α-quartz SiO2(0001) with 9.7 geminal silanols per nm² and an OH-for-F exchange density of 9.7 nm⁻², one impact of a neutral 50 eV Ar atom, normal incidence, aimed 0.1 Å from the highest Si atom, on a line passing 0.91 Å from an F 1.3 Å above the top and 0.10 Å from an Si at the top, slab at 0 K by PBEsol on r2SCAN geometries (remark: not checked against measurements; one trajectory, not a mean) => net impact-induced energy change after slab relaxation, counting departed species at rest and taking the unimpacted slab plus free projectile as zero 7.14 eV
clean Si(100) (p(2×2), buckled dimers), one impact of a neutral 50 eV Xe atom, perpendicular impact, aimed 1.79 Å laterally from a surface Si atom at the very top and 0.84 Å from a deeper Si atom 1.4 Å beneath the top, 0 K slab by RPBE on r2SCAN geometries (remark: not checked against measurements; a longer run might end differently; not converged with the k-mesh; one trajectory, not a mean) => ΔE_lasting = E(relaxed slab with Xe) + E(whatever left it, at rest) − E(untouched slab) − E(free Xe) 9.12 eV
hydroxylated monoclinic-HfO2(001) slab with 7.6 nm⁻² bridging OH, one impact of a neutral 25 eV Ar atom, incident along the normal, aimed at a point 0.1 Å from the highest Hf atom, on a line that passes 1.83 Å from O at the top and 1.78 Å from O 0.3 Å below the top, slab at 0 K by r2SCAN meta-GGA (remark: not checked against measurements; one trajectory, not a mean; too near zero to tell its sign) => net impact-induced energy change after slab relaxation, counting departed species at rest and taking the unimpacted slab plus free projectile as zero 0.02 eV
bare Ru(0001) surface, one impact of a neutral 5 eV Cl atom, at normal incidence, aiming point 0.1 Å from the highest Ru atom, line of incidence 0.10 Å from surface Ru and 1.48 Å from Ru at a depth of 2.0 Å, substrate at 0 K by PBEsol on r2SCAN geometries (remark: not checked against measurements; one trajectory, not a mean) => ΔE_lasting = E(relaxed slab with Cl) + E(whatever left it, at rest) − E(untouched slab) − E(free Cl) -4.18 eV
Cl/Ge(100)-(2×1) (two Cl per dimer, one on each atom), one impact of a neutral 25 eV Ar atom, θi = 0°, b = 0.71 Å from Ge at −2.6 Å and 1.29 Å from Ge at −4.0 Å relative to the top, T_slab = 0 K by RPBE on r2SCAN geometries (remark: not checked against measurements; one trajectory, not a mean) => net impact-induced energy change after slab relaxation, counting departed species at rest and taking the unimpacted slab plus free projectile as zero 1.80 eV
reconstructed clean β-Si3N4(0001), one impact of a neutral 25 eV Br atom, incidence along the surface normal, lateral distance 1.78 Å to the N atom 0.8 Å below the top and 0.46 Å to the Si atom 1.9 Å below the top, slab temperature 0 K by RPBE on r2SCAN geometries (remark: not checked against measurements; a longer run might end differently; one trajectory, not a mean) => ΔE_lasting = E(relaxed slab with Br) + E(whatever left it, at rest) − E(untouched slab) − E(free Br) -1.57 eV